Simulation summary

Tl<sub>2</sub>AgBiF<sub>6</sub> in C2/m / r²SCAN shifted to the HSE06 gap / refractive index at 589 nm (at 8° from c) 1.85 / refractive index at 589 nm (along b) 1.86 / refractive index at 589 nm (nearly perpendicular to the bc plane) 1.87